First-principles data

Task: estimate the harmonic transition-state theory on r2SCAN+rVV10//rev-vdW-DF2 result for the reaction HCHO* → CH2* + O* on Ru(0001) (remark: the same calculation in rev-vdW-DF2 missed its lab check on barriers).
Answer: log10 of the forward rate constant in s⁻¹ at 200 °C 4.5, log10 of the forward rate constant in s⁻¹ at 300 °C 6.0, log10 of the forward rate constant in s⁻¹ at 400 °C 7.2, log10 of the reverse rate constant in s⁻¹ at 300 °C, per site at unit coverages -6.7 and common logarithm of the reaction probability per molecule striking the surface from the gas at 300 °C 0.0

Q: What does harmonic transition-state theory on r2SCAN+rVV10//rev-vdW-DF2 give for Mo(CH2CHCH2)2* → Mo(CH2CHCH2)(CH2CHCH)* + H* on Mo(110) (remark: the same calculation in rev-vdW-DF2 missed its lab check on barriers)?
A: The log10 of the forward rate constant in s⁻¹ at 200 °C is 7.3, the log10 of the forward rate constant in s⁻¹ at 300 °C is 8.4, the log10 of the forward rate constant in s⁻¹ at 400 °C is 9.1 and the log10 of the reverse rate constant in s⁻¹ at 300 °C, per site at unit coverages is 7.2.